Calculated properties

* cubic Rh2NbIn (Fm-3m): DFT (r2SCAN) magnetic moment per atom 0.28 μB/atom
* monoclinic YSnF7 (P2_1/m): DFT-PBE magnetic moment per atom 0.00 μB/atom